Computed values

Compound & Functional & Remark & Result \\
\hline
a single Na adatom on Si(100)-(2×1), with one Cl on each dimer atom & transition-state theory on HSE06//r2SCAN+rVV10 with r2SCAN+rVV10's prefactor & the same calculation in r2SCAN+rVV10 missed its lab check on barriers; may depend on the cell and k-mesh & jump rate per path along the easiest diffusion direction at 25 °C 570 s⁻¹; jump rate per path along the easiest diffusion direction at 100 °C 46000 s⁻¹; jump rate per path along the easiest diffusion direction at 250 °C 6.8e+06 s⁻¹; jump rate per path along the easiest diffusion direction at 400 °C 1.1e+08 s⁻¹ \\
single Ta atom adsorbed on Nb(100) & transition-state theory on PBEsol with r2SCAN+rVV10's prefactor & the same calculation in r2SCAN+rVV10 missed its lab check on barriers & jump rate per path along the easiest diffusion direction at 25 °C 0.00021 s⁻¹; jump rate per path along the easiest diffusion direction at 100 °C 0.37 s⁻¹; jump rate per path along the easiest diffusion direction at 250 °C 1900 s⁻¹; jump rate per path along the easiest diffusion direction at 400 °C 210000 s⁻¹ \\
isolated Co adatom on Mo(110) with 25% Cr in the top layer & transition-state theory on r2SCAN+rVV10 with PBEsol's prefactor & not checked against measurements; functionals disagree on its spin; the added element's arrangement is assumed & jump rate per path along the easiest diffusion direction at 25 °C 410000 s⁻¹; jump rate per path along the easiest diffusion direction at 100 °C 9.2e+06 s⁻¹; jump rate per path along the easiest diffusion direction at 250 °C 3.2e+08 s⁻¹; jump rate per path along the easiest diffusion direction at 400 °C 2.3e+09 s⁻¹ \\
isolated V adatom on the 4H SiC(0001) surface in which each top Si atom carries a single H & transition-state theory on rev-vdW-DF2 with r2SCAN+rVV10's prefactor & the same calculation in r2SCAN+rVV10 missed its lab check on barriers & jump rate per path along the easiest diffusion direction at 25 °C 3.1e+09 s⁻¹; jump rate per path along the easiest diffusion direction at 100 °C 1.4e+10 s⁻¹; jump rate per path along the easiest diffusion direction at 250 °C 8.2e+10 s⁻¹; jump rate per path along the easiest diffusion direction at 400 °C 2.2e+11 s⁻¹ \\
single V atom adsorbed on Cu(111) & transition-state theory on PBEsol with r2SCAN+rVV10's prefactor & the same calculation in r2SCAN+rVV10 missed its lab check on barriers; only a scale, as the barrier is under 3 kT & jump rate per path along the easiest diffusion direction at 25 °C 8.2e+11 s⁻¹; jump rate per path along the easiest diffusion direction at 100 °C 9.6e+11 s⁻¹; jump rate per path along the easiest diffusion direction at 250 °C 1.1e+12 s⁻¹; jump rate per path along the easiest diffusion direction at 400 °C 1.3e+12 s⁻¹ \\
one hydrogen atom adsorbed on a 1T-phase SnS$_{2}$ monolayer & transition-state theory on rev-vdW-DF2 with r2SCAN+rVV10's prefactor & the same calculation in r2SCAN+rVV10 missed its lab check on barriers & jump rate per path along the easiest diffusion direction at 25 °C 2.3e+07 s⁻¹; jump rate per path along the easiest diffusion direction at 100 °C 3e+08 s⁻¹; jump rate per path along the easiest diffusion direction at 250 °C 5.8e+09 s⁻¹; jump rate per path along the easiest diffusion direction at 400 °C 3.1e+10 s⁻¹ \\
single Bi atom adsorbed on Re(0001) & transition-state theory on RPBE with r2SCAN+rVV10's prefactor & the same calculation in r2SCAN+rVV10 missed its lab check on barriers & jump rate per path along the easiest diffusion direction at 25 °C 1.6e+10 s⁻¹; jump rate per path along the easiest diffusion direction at 100 °C 3.6e+10 s⁻¹ \\
Co adatom (single) on Co(0001), top layer Co_3Ga in composition & transition-state theory on RPBE & not checked against measurements; the added element's arrangement is assumed & jump rate per path along the easiest diffusion direction at 25 °C 25 s⁻¹; jump rate per path along the easiest diffusion direction at 100 °C 4100 s⁻¹; jump rate per path along the easiest diffusion direction at 250 °C 1.4e+06 s⁻¹; jump rate per path along the easiest diffusion direction at 400 °C 3.5e+07 s⁻¹ \\
a single Ag adatom on Rh(111) & transition-state theory on RPBE with PBEsol's prefactor & the same calculation in r2SCAN+rVV10 missed its lab check on barriers; only a scale, as the barrier is under 3 kT & jump rate per path along the easiest diffusion direction at 25 °C 9.1e+10 s⁻¹; jump rate per path along the easiest diffusion direction at 100 °C 1.6e+11 s⁻¹; jump rate per path along the easiest diffusion direction at 250 °C 2.9e+11 s⁻¹; jump rate per path along the easiest diffusion direction at 400 °C 4e+11 s⁻¹ \\
a single Ga adatom on θ-TaN(0001), with a full layer of NH in the places of the next N & transition-state theory on RPBE with rev-vdW-DF2's prefactor & the same calculation in r2SCAN+rVV10 missed its lab check on barriers; an idealized termination & jump rate per path along the easiest diffusion direction at 25 °C 4.3e+10 s⁻¹; jump rate per path along the easiest diffusion direction at 100 °C 9.8e+10 s⁻¹ \\
a single Ti adatom on monolayer WSe2 under 3% of biaxial tension & transition-state theory on HSE06//r2SCAN+rVV10 with r2SCAN+rVV10's prefactor & the same calculation in r2SCAN+rVV10 missed its lab check on barriers & jump rate per path along the easiest diffusion direction at 25 °C 1e+06 s⁻¹; jump rate per path along the easiest diffusion direction at 100 °C 2.7e+07 s⁻¹; jump rate per path along the easiest diffusion direction at 250 °C 1.1e+09 s⁻¹; jump rate per path along the easiest diffusion direction at 400 °C 8.7e+09 s⁻¹ \\
a single Cl adatom on Pd(100) & transition-state theory on PBEsol & the same calculation in r2SCAN+rVV10 missed its lab check on barriers & jump rate per path along the easiest diffusion direction at 25 °C 1.4e+08 s⁻¹; jump rate per path along the easiest diffusion direction at 100 °C 9.9e+08 s⁻¹; jump rate per path along the easiest diffusion direction at 250 °C 8.9e+09 s⁻¹; jump rate per path along the easiest diffusion direction at 400 °C 3e+10 s⁻¹ \\
a single W adatom on Ag(111) under 1.5% of biaxial compression & transition-state theory on PBEsol with r2SCAN+rVV10's prefactor & not checked against measurements; only a scale, as the barrier is under 3 kT & jump rate per path along the easiest diffusion direction at 25 °C 3e+11 s⁻¹; jump rate per path along the easiest diffusion direction at 100 °C 3.9e+11 s⁻¹; jump rate per path along the easiest diffusion direction at 250 °C 5.1e+11 s⁻¹; jump rate per path along the easiest diffusion direction at 400 °C 5.9e+11 s⁻¹ \\
a single Pt adatom on TiN(111), with a full layer of NH in the places of the next N & transition-state theory on r2SCAN+rVV10 & this method missed its lab check on barriers; a lower site may have been missed; the adatom is metastable, as it's lower once it enters or rearranges the surface; it has partly or wholly broken a bond of the surface; an idealized termination; the prefactor is assumed, and may be tenfold off; only a scale, as the barrier is under 3 kT & jump rate per path along the easiest diffusion direction at 250 °C 5.7e+11 s⁻¹; jump rate per path along the easiest diffusion direction at 400 °C 1.4e+12 s⁻¹ \\
lone Co adatom on 1.5% biaxially compressed Ti(0001) & transition-state theory on RPBE with PBEsol's prefactor & not checked against measurements; functionals disagree on its spin & jump rate per path along the easiest diffusion direction at 25 °C 5e+08 s⁻¹; jump rate per path along the easiest diffusion direction at 100 °C 2.8e+09 s⁻¹; jump rate per path along the easiest diffusion direction at 250 °C 2e+10 s⁻¹; jump rate per path along the easiest diffusion direction at 400 °C 6.1e+10 s⁻¹ \\